Calculated properties

With ωB97X-D3(BJ), we obtain for the gas-phase abstraction Al(CH3CH(CH3)O)(CH3)2 + O → Al(CH3C(CH3)O)(CH3)2 + OH a Δ‡S at 298 K and 1 bar (triplet path, vs. separated reactants) of -135.0 J/(mol K) and a ΔZPE‡ relative to separated reactants (triplet path) of -12.1 kJ/mol. Calculations on (Zn, W) co-doped layered hexagonal AlN with 12.5% Zn and 4.17% W on the cation sites, layers held flat (fully relaxed, single Al40Zn6W2N48 SQS) with r²SCAN+rVV10 (remark: not checked against measurements) yield an energy relative to the wurtzite phase of 189.4 meV per formula unit. With PBEsol on rescaled r²SCAN geometries, we obtain for one additional C atom incorporated in an amorphous Ru80P20 matrix (single cell, lowest-energy configuration, local environment Ru (2.06, 2.07, 2.07, 2.11, 2.19, 2.20 Å), no ZPE) (remark: not checked against measurements; a learned potential made the glass) an E_sol per atom at the most stable site, diamond reference of 0.27 eV. Calculations on Co on Ti's site in tetragonal SrTiO3 [I4/mcm] (charge -2, spin 3/2, about Ci symmetry, nucleus: Ti with 6 O at 1.81 to 2.05 Å, 3.86 Å from the atom with the most spin, mean of 4 alike) with DD-PBE0 on HSE06 geometries (remark: hardly checked against measurements for such a metal; some of the distortion may be the host's own) yield a ⁴⁷Ti isotropic hyperfine coupling constant of -1.25 MHz and an A_dip(⁴⁷Ti) (A∥ = A_iso + 2A_dip) of -0.22 MHz. With r²SCAN molecular dynamics, we obtain for a recoiling As atom in InGaAs2 (CuAu-ordered zinc blende structure, bonded to 2 Ga and 2 In, 144-atom cell at 0 K, kicked about 3° off [1-1-1], 66° from pointing at a bonded neighbour, on a line that passes 2.3 Å from the As atom 3.7 Å ahead, one trajectory after a recoil of 10.9 eV) a distance of the primary knock-on atom (PKA) from its initial position at 675.67 fs of 5.62 angstrom. Calculations on an In atom (neighbours O at 2.03, 2.24, 2.28, 2.33 and 2.33 Å; H at 1.86 Å; nearest metal Ga at 3.15 Å; 1.86 Å from the defect) at interstitial H (charge -1; as H on metal; nearest metals In at 1.9 Å, In at 1.9 Å, Ga at 3.2 Å, Ga at 3.3 Å and Ga at 3.3 Å) in amorphous In-Ga-Zn oxide (In:Ga:Zn = 3:1:1) with r2SCAN (remark: such values missed their lab check, which had only other elements; a learned potential made the glass; usually not the lowest form at this charge) yield a ¹¹⁵In C_Q of -242 MHz and a quadrupolar asymmetry of 0.80. With a mean-field microkinetic model on rev-vdW-DF2 (worse than guessing on published processes), we obtain for the CpNiNO/H2O thermal ALD process for Ni on a Ni(111) surface (doses: 10 Pa for 2 s then 100 Pa for 10 s, with 5 s purges) (remark: this model missed its lab check; may miss an oxide, with no Hubbard U; the model has no sink for the precursor's carbon, so any that stays limits growth; no growth of Ni, with solid C favoured; that may be false, as this functional puts deposition too far uphill) a net growth per cycle (GPC) of Ni at 100 °C of 0.00 atoms/nm² and a net growth per cycle (GPC) of Ni at 200 °C of 0.00 atoms/nm². Calculations on a 2-atom Sb cluster on α-cristobalite SiO2(101) with 2.4 OSiMe3 and 2.4 OH per nm² (lowest form found, unreacted with the surface) with HSE06+D3(BJ)//r²SCAN+rVV10 (remark: the same calculation in r2SCAN+rVV10 missed its lab check; an atom lies within the surface; may include a change of the surface itself; includes the cost of raising sunken adatoms to the surface) yield a cluster binding energy per atom vs. separated adatoms on the surface (positive = bound) of 1.29 eV and an energy required to detach a single atom from the cluster onto the bare surface as an isolated adatom of 2.57 eV. With ωB97M-V/SMD//B3LYP-D4 with no outer waters, we obtain for aqueous [Sr(C4H4O6)(OH)(H2O)5]⁻ (distorted pentagonal bipyramidal, singlet, ligand bound by 1 carboxyl O, protonated at alcohol O ×2; ligand, in any protonation state: L-tartrate) an E_HOMO of -9.692 eV, an orbital energy of the possibly diffuse LUMO of 0.476 eV, a continuum-model energy of solvation of -482.0 kJ/mol and a molecular dipole moment referenced to the center of mass of 31.89 D. Calculations on the reaction H2 → H* + H* (dissociative adsorption) on clean β-Ga2O3(010) (cell cross-section 1.37 nm² parallel to the surface) with rev-vdW-DF2//r²SCAN+rVV10 (remark: not checked against measurements; a product with both H on O may be much lower) yield a product energy referenced to the separated reactants of -0.91 eV. Calculations on the transformation of surface-bound Ta(NH2)I5 into surface-bound Ta(HI)(NH)I4 on the nitrogen-terminated (10-11) face of epsilon-TaN with rev-vdW-DF2 (remark: this method puts whole depositions too far uphill) yield a reaction energy at infinite separation of the adsorbed species of 0.94 eV. With ωB97X-D3(BJ), we obtain for the gas-phase ligand-exchange reaction ZnH(C2H5) + SiH4 → ZnH2 + SiH3CH2CH3 an activation entropy at 298 K and 1 bar relative to the separated reactants on the singlet surface of -144.3 J/(mol K) and a ΔE_ZPE (singlet TS minus separated reactants) of 5.5 kJ/mol. With binary-encounter-Bethe (BEB) theory on Hartree-Fock orbitals with an ωB97M-V threshold, we obtain for gaseous MnCp(C2Me2)(CO) (name: (2-butyne)(carbonyl)(cyclopentadienyl)manganese) (remark: not checked against measurements; a ground state's spin is unsure) a peak value of the total electron ionisation cross-section Q_ion of 25.7 Å² and an electron energy at which the ionization cross section peaks of 80 eV. Calculations on an O atom (in C12H21O2Ti; bonded to C and Ti; accepting an H bond from O; one of 2 alike) of the adsorbed product of the step O-H* + Ti(C5Me5)(OMe)3 → O-Ti(C5Me5)(OMe)2* + MeOH on hydroxylated anatase TiO2(001), with 4.7 terminal OH per nm² (coverage 0.78 per nm²) with r²SCAN ΔSCF on r²SCAN+rVV10 geometries (remark: not checked against measurements; the real surface's full reconstruction is left out; the product may have lower forms) yield a core-level O 1s binding-energy shift (relative to O bonded to C and Ti in gaseous Ti(C5Me5)(OMe)3) of 0.17 eV, an initial-state part of the O 1s shift (relative to O bonded to C and Ti in gaseous Ti(C5Me5)(OMe)3) of 1.21 eV and a final-state (screening) part of the O 1s shift (relative to O bonded to C and Ti in gaseous Ti(C5Me5)(OMe)3) of -1.04 eV. With r2SCAN, we obtain for O interstitial in 1:4:1 (In:Ga:Zn) amorphous In-Ga-Zn oxide (averaged across sites) (remark: a learned potential made the glass; not checked against measurements; it may sooner change its charge at some sites; a lower hop is often missed) a lowest single-hop barrier (charge -2, the spare oxide ion moves on) of 0.84 eV. With binary-encounter-Bethe (BEB) theory on G0W0 levels//ωB97X-D3(BJ), we obtain for gaseous GeH2(NMe3) (name: dihydrido(trimethylamine)germanium) (remark: not checked against measurements) a total ionisation cross section σ_ion for 50 eV electrons of 16.2 Å², a total ionisation cross section σ_ion for 70 eV electrons of 16.6 Å², a total ionisation cross section σ_ion for 100 eV electrons of 15.7 Å², a total ionisation cross section σ_ion for 200 eV electrons of 12.0 Å², a total ionisation cross section σ_ion for 500 eV electrons of 6.87 Å² and a total ionisation cross section σ_ion for 1000 eV electrons of 4.12 Å².